Calculated properties

compound & space group & system & functional & remark & result \\
\hline
wurtzite AlN co-doped with Zn (16.7% of cation sites) and Si (16.7% of cation sites) & - & (0001) film, biaxial strain ε = -1%, one quasi-random cation arrangement in an Al$_{32}$Zn$_8$Si$_8$N$_{48}$ cell & r2SCAN+rVV10 & this method missed its lab check & thickness-extensional coupling factor squared, k_t² 3.0 % \\
bare Mo(110) & - & MoO2Br2 adsorbed on a full inhibitor layer of aniline (bound by aniline → C6H6N* + ½ H2; 2.6 per nm²), less one molecule per cell,, 1.54 nm² cell & transition-state theory on r2SCAN+rVV10 & not checked against measurements; with estimated vibrations & molecular desorption activation energy from the local Arrhenius slope at 400 °C 5.62 eV; lg(A/s⁻¹) for desorption of the undissociated molecule, T = 400 °C 18.2; log10 k$_{des}$ (k$_{des}$ in s⁻¹) for desorption of the intact molecule at 250 °C -35.9; log10 k$_{des}$ (k$_{des}$ in s⁻¹) for desorption of the intact molecule at 400 °C -23.8; log10 k$_{des}$ (k$_{des}$ in s⁻¹) for desorption of the intact molecule at 550 °C -16.2 \\
the (31-42) twin boundary in hcp Ti & - & - & r2SCAN + Landauer transport & this method missed its lab check; may depend on the cell's size & spin-up channel area-specific resistance 5.83 fΩ m²; spin-down resistance-area product 6.55 fΩ m² \\
process e⁻ + GeH$_2$(SiH$_3$) → GeH$_2$ + SiH$_3$⁻ (dissociative attachment, gas phase) & - & - & r2SCAN-D4//ωB97X-D3(BJ) & not checked against measurements & reaction threshold energy from thermochemistry at 0 K 0.91 eV \\
wurtzite Al$_{0.75}$Sc$_{0.25}$N doped with 4.17% Y on the cation sites & - & σ = 0, single SQS configuration, Al$_{34}$Sc$_{12}$Y$_2$N$_{48}$ & r²SCAN & - & longitudinal sound velocity v$_{33}$^D 9.07 km/s \\
a-Al$_2$O$_3$ with an OH site density of 7.2 sites/nm² & - & reaction C6H5S* + H* → PhSH at a full inhibitor layer of benzenethiol (bound by PhSH + OH* → C6H5S* + H2O; 2.7 per nm²), 1.11 nm² periodic slab model & ωB97M-V//r2SCAN+rVV10 & r2SCAN+rVV10 missed its lab check on layers' densities and losses; one patch of a glass that a learned potential made; other bonds change too; the reference surface relaxed to a lower form; the slab has a lower form & reaction energy after desorption of the gaseous product 0.69 eV; desorption energy E$_{des}$ of the gas-phase product 0.84 eV \\
dissociative electron ionisation of isolated Ga(OH)$_2$ (products: Ga(OH), OH⁺, 2 e⁻) & - & - & ωB97M-V//ωB97X-D3(BJ) & not checked against measurements & reaction threshold energy from thermochemistry at 0 K 15.03 eV \\
a-SiO$_2$ with an OH site density of 4.1 sites/nm² & - & reaction O-H* + RuCpEt(CO)2 → O-Ru(C5H5)(CO)2* + C2H6 (RuCpEt(CO)2 = dicarbonyl(cyclopentadienyl)(ethyl)ruthenium) at a full inhibitor layer of (dimethylamino)trimethylsilane (bound by SiMe3(NMe2) + H* → SiC3H9* + C2H7N; 2.8 per nm²), 1.45 nm² periodic slab model & HSE06-D3(BJ)//r2SCAN+rVV10 & not checked against measurements; from a constrained structure, not a true saddle; one patch of a glass that a learned potential made; the slab has a lower form & TS energy relative to separated reactants 3.44 eV; activation energy E$_a$ referenced to the adsorbed state 4.06 eV; TS energy on the inhibited surface relative to that on the uninhibited surface, each at its best site 3.38 eV \\
H-terminated Si(001)-(2×1) except at the reaction site & - & reaction PH2* + H* → PH* + H2(g) (elimination from an adsorbed fragment; the group's H leaves with the other site's H, and its P atom bonds to that site) at neighbouring atoms of two dimers in one row (Si-PH2 and Si-H), 2.36 nm² simulation cell & HSE06-D3(BJ)//r2SCAN+rVV10 & not checked against measurements & overall reaction energy, products separated 1.68 eV; E$_{rxn}$, adsorbed final state, no desorption 1.60 eV; desorption energy E$_{des}$ (gaseous product) 0.08 eV \\
the reaction SiI3N(C(CH3)(NCH(CH3)2))(CH(CH3)2)* → iPr-amd* + SiI3* on Ni-terminated δ-Ni2Si(100) (axes b < a < c) & - & iPr-amd: N,N'-diisopropylacetamidinate & rev-vdW-DF2 & this method missed its lab check; the path may rise further; only an estimate, as no saddle converged; further bonds break past the saddle & transition-state energy referenced to the vapor-phase reactant -1.89 eV \\
single Co atom on freestanding monolayer 1H-WS$_2$ with one W and its six coordinating S atoms removed & - & - & RPBE on r2SCAN+rVV10 geometries & the same calculation in r2SCAN+rVV10 missed its lab check; the empty opening is metastable & maximum binding energy over all sites, relative to the free atom (positive = bound) 5.54 eV; lowest-energy-site energy with respect to an adatom on the pristine monolayer -3.84 eV \\
H/Si(001)-(2×1) with ε∥ = +3.0% & - & reaction C (second layer) + Si (top layer) → C (top layer) + Si (second layer) (direct exchange between the top two layers; the two bonded atoms swap places directly, with no adatom or vacancy to help), 2.51 nm² simulation cell & RPBE//r2SCAN+rVV10 & not checked against measurements; a spin crossing wasn't calculated; a structure isn't fully relaxed; its electronic state is in doubt & activation energy E$_a$ 2.64 eV; reverse activation energy 3.31 eV \\
NbRh & Pmma, No. 51 & (111) surface orientation, in-plane transport direction orthogonal to [01$\bar{1}$], no grain boundaries, purely diffuse surface scattering & PBEsol + a Boltzmann size-effect model & not checked against measurements; its bulk resistivity comes from a calculation that missed its lab check; the lattice has imaginary phonons at 295 K in one or more functionals & resistivity of a 5 nm wide square wire at 295 K 71.7 micro-ohm cm; resistivity of a 10 nm wide square wire at 295 K 59.9 micro-ohm cm; resistivity of a 20 nm wide square wire at 295 K 54.0 micro-ohm cm \\
the reaction Al(CH3CH(CH2)CH3)2* + TiI4* → Al(CH3CH(CH2)CH3)2I* + TiI3* on Al-terminated γ-TiAl(110) & - & - & harmonic transition-state theory on rev-vdW-DF2 & this method missed its lab check on barriers; the program warned about an electronic state; close to its periodic image, so may depend on the cell's size; no saddle was found on the path & base-10 logarithm of the per-site reverse rate constant in s⁻¹ at 300 °C and unit coverages 1.5 \\
gas-phase reaction Mo(EtCp)2H2 → Mo(EtCp)H2 + EtCp & - & - & ωB97M(2)//PBE0-D3(BJ) & not checked against measurements; far from the other functionals; a ground state's spin is unsure & BDE at 298 K 542.6 kJ mol⁻¹ \\
C-type (bixbyite) In$_2$O$_3$(111) without adsorbates & - & C atom (in C3H9Si; bonded to 3 H and Si; one of 3 alike) of reacted SiMe3Cl (split into C3H9Si (on O) and Cl (on In)), surface coverage 0.56 nm⁻² & r2SCAN on r2SCAN+rVV10 geometries & other products may be lower & ground-state Bader charge of C -0.78 e; QTAIM charge of C in the presence of the core hole, including the hole's charge -1.43 e; core-hole-induced increase in the adsorbate's Bader electron count (overestimates CT) 0.12; CLS_max − CLS_min for C 1s over like atoms (initial state) 0.08 eV \\
a 3-atom Mn cluster on bare cubic TaN(100), distorted & - & lowest heaped or upright form & GGA-PBEsol & a soft, vacancy-free slab, unlike the real crystal & minimum intra-cluster Mn-Mn bond length 2.20 Å; d$_{min}$ to surface N 1.98 Å; cluster net charge from Bader analysis 0.16 e; net spin magnetization of the cluster by Hirshfeld partitioning 8.7 μ_B; adhesion energy from a single-point free-cluster reference at the supported geometry (positive if bound) 4.65 eV \\
bare Ru(0001) surface & - & O atom (bonded to N) of intact adsorbed NO, surface coverage 0.99 nm⁻² & r2SCAN+rVV10 & - & bonded O–N distance 1.22 Å; height relative to the topmost heavy atom of the surface before adsorption 2.5 Å \\
AlN(10-10), with one F on each top Al and one H on each top N, after replacing 4.3 N per nm² by 3 F each & - & reaction N(surface) + 3/2 F2(g) → 3 F(surface) + 1/2 N2(g), in-plane supercell area: 0.93 nm2 & rev-vdW-DF2//r2SCAN+rVV10 & not checked against measurements; a rebuilt layer, which a real surface needn't reach & cumulative average reaction energy up to this coverage, starting from zero -9.95 eV \\
substitutional P on Ni sites at the Σ3 (111)[1$\bar{1}$0] STGB in CsCl-structured NiAl & - & areal solute density 3.52 atoms/nm² & PBEsol + Landauer transport & the same calculation in r2SCAN missed its lab check on pure metals' clean boundaries; may not be converged & added area-specific resistance vs. the undoped boundary 0.417 fΩ m²; AR 1.10 fΩ m²; average electron reflection coefficient 54.4 %; specific Landauer conductance (per unit area) 0.4958 ×10¹⁵ S/m² \\
bare W(110) surface & - & Si atom (in SiH; bonded to H, and to 3 W of the surface) of reacted SiH4 (split into SiH3 (on W) and H (on W)), surface coverage 0.88 nm⁻² & RPBE ΔSCF on r2SCAN+rVV10 geometries & not checked against measurements; other products may be lower & Si 2p3/2 binding energy shift relative to Si bonded to 4 H in gas-phase SiH$_4$, with the work function of the adsorbate-free surface added -2.64 eV \\
amorphous In-Ga-Zn-O (In:Ga:Zn = 4:2:3) & - & O atom (neighbours Zn at 1.93 Å (which has 4 O), Zn at 2.06 Å (4 O), Zn at 2.07 Å (4 O), In at 2.18 Å (5 O); 2.58 Å from the defect) at an O vacancy (charge +2; the missing O was bonded to 2 In and 2 Zn; nearest metals In at 2.2 Å, Zn at 2.3 Å, Zn at 2.4 Å, In at 2.5 Å and In at 3.4 Å) & LAK with a full core hole on r2SCAN geometries & such values missed their lab check; a learned potential made the glass & defect-induced shift of the same atom's O K-edge onset 0.12 eV; shift in the center of gravity of the O K-edge absorption relative to the same atom without the defect 0.00 eV \\
the reaction Co(tmeda)Cl2* → CoCl2* + tmeda* on Al/Co-terminated CoAl(110) & - & tmeda: tetramethylethylenediamine & rev-vdW-DF2 & this method puts whole depositions too far uphill & reaction energy at infinite separation of the adsorbed species -0.27 eV \\
O-terminated TiN(111) with 1 ML O on the sites of the next N layer and H on 1/3 of the O atoms & - & reaction O-H* + MoOCl4 → O-MoOCl3* + HCl, 0.93 nm² periodic slab model & r2SCAN+rVV10 & - & final-state (FS) bond length of the new Mo–O bond 2.34 Å \\
Ge on S's site in free-standing monolayer 2H-MoS2 & - & - & r2SCAN+rVV10 & such values missed their lab check & (+/0) charge transition level above the VBM -0.04 eV; (+/0) charge transition level below the CBM 1.80 eV; (+1/0) charge transition level relative to the vacuum level -6.20 eV; (0/-) charge transition level above the VBM 1.05 eV; (0/-) charge transition level below the CBM 0.72 eV; (0/-1) charge transition level relative to the vacuum level -5.11 eV \\
SnS-type SnSe monolayer & - & at +2% strain along the armchair axis with the other axis held, in a form with the polar displacement turned along the zigzag axis, on the polar form's lattice & GGA-PBEsol & not checked against measurements & E − E$_{polar}$ 3.42 meV per 4-atom cell \\
gas-phase reaction Zn(iBu)Cl → ZnCl + iBu & - & - & a collision-limit estimate on CCSD(T)//PBE0-D3(BJ) & not checked against measurements & log10 of an upper bound on the high-pressure rate constant in s⁻¹ at 200 °C -16.2; log10 of an upper bound on the high-pressure rate constant in s⁻¹ at 300 °C -10.0; log10 of an upper bound on the high-pressure rate constant in s⁻¹ at 400 °C -5.7 \\
adsorbed Ta(CH$_3$)$_2$ + adsorbed H → adsorbed Ta(CH$_3$) + adsorbed CH$_4$ on Al-terminated Al$_3$Ta(110) & - & - & harmonic transition-state theory on RPBE//rev-vdW-DF2 & - & base-10 logarithm of the per-site reverse rate constant in s⁻¹ at 300 °C and unit coverages 2.8 \\
Na$_2$Si$_2$O$_5$ glass & - & reaction Na-O + H2O → Na-OH + H-O of one molecule with one Na-O bond, for cleavage of one typical Na–O bond of length 2.33 Å, Na center bound to 5 O, departing O bound to 1 Si and 3 Na, angles at O of 94°, 101° and 113° to the bond & PBE0-D3(BJ) on r2SCAN+rVV10 geometries & not checked against measurements; a learned potential made the glass; other bonds change too; the search is unsure in glasses with a metal & E(pre-reaction complex) − E(empty glass) − E(free molecule) -0.81 eV \\
clean Si(001)-(2×1) under −1.5% biaxial strain & - & reaction Al (second layer) + Si (top layer) → Al (top layer) + Si (second layer) (direct exchange between the top two layers; the two bonded atoms swap places directly, with no adatom or vacancy to help), 2.29 nm² simulation cell & rev-vdW-DF2//r2SCAN+rVV10 & not checked against measurements; the reference surface relaxed to a lower form & reaction energy ΔE -0.39 eV; ΔE$_r$ to the product at the lowest-energy site found -0.50 eV \\
bare TiN(100) versus amorphous SiO2 with 4.1 OH per nm² & - & initial uptake of bis(cyclopentadienyl)ruthenium after the inhibitor aniline (100 Pa; a full layer wherever it stays), precursor at 10 Pa & transition-state theory on optB88-vdW//r2SCAN+rVV10 (no better than guessing on published processes) & r2SCAN+rVV10 missed its lab check on sticking probabilities; first steps on ideal surfaces, not a film's selectivity; one patch of a glass that a learned potential made; the slab has a lower form; this approach missed its lab check on selectivity; uptake on TiN(100) may be too low & decades of uptake selectivity, TiN(100) over SiO$_2$, at 150 °C -26.0; decades of uptake selectivity, TiN(100) over SiO$_2$, at 250 °C -21.9; decades of uptake selectivity, TiN(100) over SiO$_2$, at 350 °C -19.0 \\
an isolated pair of neutral Fe and Pt atoms & - & lowest electronic state found, relative to the separate atoms & scalar-relativistic ωB97M-V & not checked against measurements; lacks spin-orbit coupling, which matters here & interaction potential at an internuclear distance of 1.6 Å 6.267 eV; interaction potential at an internuclear distance of 1.8 Å 0.268 eV; interaction potential at an internuclear distance of 2 Å -1.923 eV \\